DFT results

rev-vdW-DF2 run on NiO(iPr-dad) adsorbed on Ni(111), iPr-dad: 1,4-diisopropyl-1,4-diazabutadiene finished: r_max(C–N), adsorbate-internal bonds = 1.50 angstrom, nickel–oxygen bond length in the adsorbate = 1.91 angstrom
PBEsol ΔSCF on r2SCAN+rVV10 geometries run on clean CoSi₂(111) surface with Si–Co–Si trilayer termination, Mo atom (bonded to O and 4 Cl, and to Si and Co of the surface) of intact adsorbed MoOCl4, coverage 0.91 per nm² (remark: its lab check passed, but had no case like this; partly dissociated, with a bond stretched by over 18%; its calibration, in a metal, may not carry over; at best metastable, as a reacted form is lower; about the mean of a spin-split line; less sure for a transition metal in a compound) finished: BE(Mo 3d5/2) relative to the Fermi edge with single-line experimental calibration = 228.40 eV
HSE06 ΔSCF run on SiO2 on Si0.5Ge0.5(001) strained to Si, O atom (bonded to 2 Si at 1.62 to 1.64 Å with an angle of 138°; 2.5 Å from the defect's centre; 0.8 Å into the Si0.5Ge0.5 from the interface) at interstitial H (charge -1; 1.0 Å into the amorphous SiO2 from the interface) in a stack (remark: atoms' shifts narrowly missed their lab check; one small model of the interface; the alloy is an ordered stand-in; includes a wider rearrangement of the stack; atoms move off their sites; includes this model's interface dipole) finished: core-level shift (CLS) of O 1s from its mean binding energy inside the pristine (defect-free) amorphous SiO₂ = -1.96 eV
LAK on r2SCAN geometries run on amorphous In-Ga-Zn-O (In:Ga:Zn = 3:2:1), Zn atom (bonded to 3 O and 1 H; to 4 O without the defect; 1.62 Å from the defect) at an O vacancy holding one H (charge +1; as H on metal; the missing O was bonded to 1 In, 1 Ga and 2 Zn; nearest metals Ga at 1.9 Å, Zn at 2.3 Å, In at 2.5 Å, Zn at 2.6 Å and Ga at 3.2 Å) (remark: such values missed their lab check; a learned potential made the glass; includes a lasting rearrangement of the glass; the sign means little, as η is near 1) finished: C_Q (e²qQ/h) of ⁶⁷Zn = 18.9 MHz